First-principles data

Boltzmann equation in r²SCAN predicts that mullite-type Al4Bi2O9 has an off-diagonal fraction κOD/κL at 300 K (BTE, r2SCAN) of 5.66 %, a κL anisotropy (max/min) at 300 K from the r²SCAN phonon BTE of 1.23, a κ_lat along the lowest-conductivity axis (T = 300 K, BTE, r²SCAN) of 7.72 W/m·K, an average frequency-normalised phonon broadening at 300 K at the r2SCAN level of 1.2 % and a directionally averaged lattice thermal conductivity κL at 300 K from the r2SCAN phonon BTE of 8.77 W/m·K.
r²SCAN predicts that a Nb25Ba4O40(100) slab (P2/m) has a surface energy of 1.05 J/m2.